DFT results

[r²SCAN shifted to the HSE06 gap] NaAl11O17 (R3m): static refractive index n(0) = 1.61, high-frequency dielectric constant ε_∞ = 2.59, n at 589 nm = 1.62, birefringence Δn at long wavelengths = 0.003, birefringence at 589 nm = 0.003, Abbe number (ν_d) = 78; vs expt.: NaAl11O17 (β-alumina, P63/mmc): refractive index = 1.635 (at 589 nm, along c)
[r²SCAN shifted to the HSE06 gap] Li2EuGeO4 (I-42m): static refractive index n(0) = 1.84, high-frequency dielectric constant ε_∞ = 3.38, n at 589 nm = 1.97, birefringence Δn at long wavelengths = 0.039, birefringence at 589 nm = 0.053, direct optical absorption onset E_onset at 1 μm⁻¹ = 2.26 eV